Calculated properties

DFT-r2SCAN gives an N vacancy with added O near the interface of SiO2 on the polar faces of GaN (5.9 Å into the GaN from interface 2, the N face, (000-1), of GaN against SiO2) (remark: one site in one model; not checked against measurements) an energy change upon passivation, with atoms supplied by or released as O2 molecules and the Fermi energy at the center of the GaN bandgap (negative when exothermic) of -5.38 eV and a passivation reaction energy (negative if exothermic) from H2O, releasing H2 (Fermi level at mid-gap of GaN) of -2.89 eV.